Compound	System	Functional	Remark	Result
4H-SiC	nearest-neighbor As_{Si}–Mg_{Si} pair, 4H, charge state +1, S = 1, Si(h) and Si(k) sites, approx. Cs symmetry	DD-PBE0 on HSE06 geometries	-	total net spin on arsenic atoms 0.00 electrons; total net spin on carbon atoms 1.83 electrons; total net spin on magnesium atoms 0.10 electrons; total net spin on silicon atoms 0.07 electrons
amorphous Ga-Zn oxide (Ga:Zn = 5:1)	O atom (bonded to 3 Ga; 3.60 Å from the defect) at an O vacancy with one H 4.0 Å away (charge +1; as H on metal; the missing O was bonded to 3 Ga; the metals nearest to the vacant site are Ga at 1.7 Å, Ga at 2.1 Å, Ga at 2.4 Å, Ga at 3.0 Å and Ga at 3.4 Å)	HSE06 on r2SCAN geometries	such values missed their lab check; a learned potential made the glass; includes a lasting rearrangement of the glass	C_Q(¹⁷O) 5.64 MHz